Computed values

monoclinic Zr4Ta4SiGe3 (Pm) by PET-OMAD-S (machine-learned potential) → lowest optical phonon at the zone centre (negative if imaginary) 87.31 cm⁻¹
triclinic HfTi3CN2 (P1), -2.4% [100] uniaxial strain by r2SCAN+rVV10 → density of states within about 0.4 eV of the Fermi level 0.324 states/eV per atom